Al(Me-amd)Cl$_{2}$ on the Al-terminated Ni$_{2}$Al$_{3}$(10$\bar{1}$1) surface, Me-amd: N,N'-dimethylacetamidinate by rev-vdW-DF2 → nearest-neighbour distance from adsorbate Al to surface Al 2.53 angstrom, shortest N–Al bond length between adsorbate and surface 2.01 angstrom, shortest C–Al bond length between adsorbate and surface 2.10 angstrom, shortest Cl–Al bond length between adsorbate and surface 2.38 angstrom, Al–N bond length in the adsorbate 2.00 angstrom, longest C–N bond in the adsorbed species 1.52 angstrom
reaction Ru(acac)3* → Ru(CH$_{3}$C(O)CHC(CH$_{2}$)O)(acac)2* + H* on Ru(0001) predosed with 15.7 Zn per nm², 1.59 nm² cell, acac: acetylacetonate by rev-vdW-DF2 (remark: this method missed its lab check on clean surfaces' barriers; it binds differently on the clean surface) → transition-state destabilisation relative to the clean surface, both energies referenced to the gas (positive = less stable) 3.96 eV
isolated Re adatom on Cu(100) by transition-state theory on RPBE with r2SCAN+rVV10's prefactor (remark: the same calculation in r2SCAN+rVV10 missed its lab check on barriers; functionals disagree on its spin) → hopping rate per path in the easiest direction at 25 °C 4.7 s⁻¹, hopping rate per path in the easiest direction at 100 °C 1100 s⁻¹, hopping rate per path in the easiest direction at 250 °C 510000 s⁻¹, hopping rate per path in the easiest direction at 400 °C 1.6e+07 s⁻¹
polar o-HfO$_{2}$ with 12.5% of the cations replaced by Ce, (001) film at -2% biaxial strain, one quasi-random Hf28Ce4O64 cell, uniform polarization reversal through the tetragonal structure by r2SCAN+rVV10 (remark: not checked against measurements) → activation barrier for ferroelectric switching 61.3 meV per formula unit, relative energy of the reversed state (initial state = 0, dopants not redistributed) 5.4 meV per formula unit, P$_{s}$ = ΔP/2 along the c axis 54.0 μC/cm²